CeIrZn2 [Cmcm], (010) slab; r2SCAN; r2SCAN E_ads(N2, molecular): -0.89 eV
LaCoIn4 [Cmcm], (112) slab; r2SCAN; r2SCAN E_ads(N2, molecular): -1.19 eV
L10 FeNi, (101) slab; r2SCAN; r2SCAN E_ads(N2, molecular): -0.31 eV
Y3Si2 [P4/mbm], (001) slab; r2SCAN; r2SCAN E_ads(N2, molecular): -3.88 eV
CaIr2GaGe [P4/nmm], (001) slab; r2SCAN; r2SCAN E_ads(N2, molecular): -0.26 eV
Mn3Al5 [I4/mmm], (114) slab; r2SCAN; r2SCAN E_ads(N2, molecular): -0.34 eV
ordered Ta2.5Nb2.5Mo [C2/m], (010) slab; r2SCAN; r2SCAN E_ads(N2, molecular): -3.27 eV
CaPt4Si2 [Pnma], (001) slab; r2SCAN; r2SCAN E_ads(N2, molecular): -0.24 eV
trirutile NiSb2O6, (110) slab; r2SCAN; r2SCAN E_ads(N2, molecular): -0.28 eV
Sc2RuZn3 [R-3m], (10-11) surface; r2SCAN; r2SCAN E_ads(N2, molecular): -2.14 eV
Ba4Ge2O [P21/m], (010) slab; r2SCAN; r2SCAN E_ads(N2, molecular): -0.94 eV
WRh [Pmma], (001) slab; r2SCAN; r2SCAN E_ads(N2, molecular): -0.43 eV
Zr2Al3C4 [P63/mmc], (0001) slab; r2SCAN; r2SCAN E_ads(N2, molecular): -0.09 eV
Y11Ge10 [I4/mmm], (101) slab; r2SCAN; r2SCAN E_ads(N2, molecular): -1.98 eV